Calculated properties

| Formula | Space group | Case | Functional | Average volume per atom [A^3/atom] |
|---|---|---|---|---|
| NaGaAs | C2/m | -3% biaxial strain in the (001) plane | GGA-PBEsol | 22.3 |